trigonal Al9Ga13In2N15P9 (P31m, No. 157), large pair separation; DFT-r2SCAN (remark: doubtful: the cells may differ in a second way, such as a distortion that only some of them made, so their differences needn't come from the stated change); pair binding energy (negative = bound) -1.279 eV
NbAl8 (R3m), far pair; LAK (remark: doubtful: it includes the strain energy of another functional's geometry); pair binding energy (negative = bound) 0.302 eV